First-principles data

Formula & Symmetry & System & Theory & Surface energy γ [J/m^2] \\
\hline
(113)-oriented Al$_2$Fe$_4$TiW surface & P4/mmm, no. 123 & no spin & r2SCAN meta-GGA & 3.41 \\
(031)-oriented C$_{27}$W$_{26}$ surface & Amm2, no. 38 & - & r2SCAN meta-GGA & 3.61 \\